| formula | symmetry | system | functional | result |
|---|---|---|---|---|
| FeTi2 | No. 139 | - | GGA-PBEsol | elastic stiffness constant C13 102.9 GPa; elastic stiffness constant C33 263.8 GPa; elastic stiffness constant C44 59.95 GPa; Poisson's ratio from the Hill-averaged bulk and shear moduli 0.315; longitudinal wave velocity of the polycrystalline aggregate 6.474 km s⁻¹; v_t (polycrystal) 3.363 km s⁻¹ |
| Hf3InTi2(010) surface | No. 65 | film thickness 6.6 Å | r²SCAN | mean distance to the closest neighbouring atom 2.984 Å; distance between the top and bottom atomic planes of the slab 4.394 Å; smallest interatomic separation 2.950 Å |